Computed values

Task: estimate the PBEsol result for rock-salt MgS in Fm-3m.
Answer: theoretical largest energy gap near the Fermi level 2.724 eV and theoretical highest occupied to lowest unoccupied eigenvalue gap 2.724 eV

Q: What does LDA give for Cl replacing O (2-fold site) in TiO2 in I4/mmm, tetragonal (doped with 6.25% chlorine)?
A: The lattice parameter a is 8.735 Å, the unit cell dimension c is 3.766 Å, the average bond length at the dopant site (2 nearest neighbors) is 2.236 Å and the relative change in mean atomic volume is 3.875 %.

Q: What does LDA give for Hf5CN4 in I4/m, tetragonal?
A: The D(E) averaged from about 0.4 eV below to about 0.4 eV above EF is 0.266 states/eV per atom.

Q: What does HSE06@PBE give for a film with its surfaces parallel to the (110) planes of InP (around 13 angstroms thick, outermost phosphorus swapped out for antimony)?
A: The theoretical E_gap is 0.90 eV.

Task: estimate the PBE result for a neutral Rh vacancy in RhPt2 in P-3m1, trigonal (+1.5% equibiaxial strain in (0001) ∥ cubic {111}, supercell size: 27 atoms).
Answer: average outward breathing displacement of the defect's nearest neighbours -0.049 Å and displacement d_max of the most displaced host atom 0.058 Å

Task: estimate the PBE result for PtAu(101) in P4/mmm, tetragonal (6.4 Å thick).
Answer: surface energy 1.61 J/m2

Task: estimate the PBE result for ScZnAlO4(11-20) in R3m, rhombohedral (8.0 Å thick).
Answer: electron affinity χ 2.59 eV

Q: What does LDA give for Co replacing Ni in NiCuAl3 in P3m1, trigonal (doped with 25% cobalt)?
A: The D(E) averaged from about 0.4 eV below to about 0.4 eV above EF is 0.226 states/eV per atom.

Q: What does PBEsol give for vanadium replacing Mo (site 1 of 3) in WMo6C7 in P-6m2, hexagonal (doped with 16.7% vanadium)?
A: The D(E) averaged from about 0.4 eV below to about 0.4 eV above EF is 0.317 states/eV per atom.

Q: What does PBE+D3(BJ) give for Hf2ZrSe3Te3 in P3m1, trigonal?
A: The bulk modulus B0 is 33 GPa.

Q: What does r2SCAN give for Zn3TeO6 in R3, rhombohedral?
A: The lattice parameter a is 5.190 Å and the unit cell dimension c is 13.79 Å.

Q: What does LDA give for Pd2Ni3(001) in C2/m, monoclinic (10.9 Å thick)?
A: The electron work function is 4.97 eV.